| Compound | Space group | Method | Result |
|---|---|---|---|
| C3H9AlO9 | R-3 | r²SCAN+rVV10 | shortest H–O distance 0.99 Å; shortest H–C distance 1.10 Å; shortest C–O distance 1.25 Å; shortest Al–O distance 1.88 Å |
| VOF2 | P1 | r²SCAN+U | shortest V–O distance 1.63 Å; shortest V–F distance 1.85 Å |
| AgZrSc2O | P4/mmm | r²SCAN | shortest Sc–O distance 2.19 Å; shortest Zr–O distance 2.22 Å; shortest Zr–Ag distance 3.10 Å |
| Na2CsBS3 | Pmmn | r²SCAN+rVV10 | shortest B–S distance 1.81 Å; shortest Na–S distance 2.74 Å; shortest Cs–S distance 3.53 Å |